When intermetallic MgYAu2 [No. 225] is calculated with DFT-r2SCAN, the B0 is 93 GPa.
We ran DFT-HSE06 on intermetallic TiRh2Li [No. 123] and found that its B0 is 151 GPa.
When Zn3SiGe2P6 [No. 5] is calculated with B3LYP, the B0 is 76 GPa.
We ran DFT-HSE06 on intermetallic LaNiCuGa [No. 160] and found that its B0 is 81 GPa.
We ran DFT-PBEsol on intermetallic HfTiCo2W2 [No. 44] and found that its B0 is 222 GPa.
We ran DFT-PBEsol on KNaCa2Br6 (potassium sodium calcium bromide) [No. 146] and found that its B0 is 22 GPa.
We ran MACE-MPA-0+D3(BJ) (machine-learned potential) on CdZn5S4Se2 [No. 156] and found that its B0 is 68 GPa.
When CdZn5Se3Te3 [No. 156] is calculated with PET-OMAD-S (machine-learned potential), the B0 is 52 GPa.